{"formula": "Hf2PtSe4Te2", "case": "neutral Pt-on-Se antisite (site 3 of 4) in a sheet, 27-atom cell", "xc": "HISS", "remark": "doubtful", "theoretical maximum gap around the Fermi energy [eV]": 0.677, "theoretical gap between the highest occupied and lowest unoccupied levels [eV]": 0.677}
{"formula": "AuZnGe", "sg": "F-43m", "case": "Ag on the Au site, 1 in 8", "xc": "PBEsol", "ΔE_sub [eV]": 0.75}
{"formula": "Rb2Cd2OSe2", "sg": "C2/m", "xc": "PBEsol", "theoretical maximum gap around the Fermi energy [eV]": 1.323, "theoretical gap between the highest occupied and lowest unoccupied levels [eV]": 1.323}
{"formula": "Pd3Al", "sg": "I4/mcm", "xc": "r²SCAN", "mean atomic volume [Å³ per atom]": 14.6}
{"formula": "6H-BaRuO3", "sg": "P63/mmc", "xc": "r²SCAN+rVV10", "DOS near EF (about ±0.4 eV) [states/eV per atom]": 0.632}
{"formula": "Bi2In3SbTe9", "sg": "Cm", "case": "2D slab, 1 layer", "xc": "rVV10", "cleavage energy Ecl [J m⁻²]": 0.42}
{"formula": "Pd6CuBi", "sg": "P4/mmm", "case": "neutral Pd vacancy (next to 4 Cu and 8 Pd), 32-atom cell, from the pure elements", "xc": "r²SCAN", "formation energy E_f [eV]": 1.28}
{"formula": "Li5AlS4", "sg": "P21/m", "case": "neutral S vacancy (site 2 of 3), 40-atom cell, from the pure elements", "xc": "SevenNet-l3i5 (machine-learned potential)", "formation energy E_f [eV]": 4.08}